Computed values

1. LaIrGa2 (P21/m): r²SCAN resistivity times mean free path along worst axis 23.0 ×10⁻¹⁶ Ω m²